[r²SCAN] RbPtO2 [No. 63]: separation of the two highest valence bands in the VBM spin channel = 0.02 eV